With HSE, we obtain for carbon-site hafnium (Hf_C) in 4H-SiC (Wyckoff 2b site, 4-fold coordinated by Si, mean neighbour distance 1.88 Å) an emission linewidth at 300 K for hole capture by the +1 charge state of 0.38 eV.